{"compound": "HfPt2Au", "space_group": "P4/mmm", "system": "on the lattice of HfPt2Ni", "method": "GAM", "lowest optical phonon at the zone centre (negative if imaginary) [cm⁻¹]": 130.3}
{"compound": "Rb2Li2TeSe", "space_group": "Imma", "system": "-1% uniaxial strain along [001]", "method": "PBEsol", "lowest optical phonon at the zone centre (negative if imaginary) [cm⁻¹]": 54.88, "mean electronic relative permittivity": 4.421, "long-wavelength refractive index (mean over directions)": 2.103}
{"compound": "monoclinic ordered Cd0.5Hg0.5Se", "space_group": "Cm", "method": "PBEsol", "lowest optical phonon at the zone centre (negative if imaginary) [cm⁻¹]": 21.43}
{"compound": "tetragonal FeGe3La", "space_group": "I4mm", "system": "(001) biaxial strain, ε = -0.75%", "method": "r2SCAN", "lowest optical phonon at the zone centre (negative if imaginary) [cm⁻¹]": 100.1}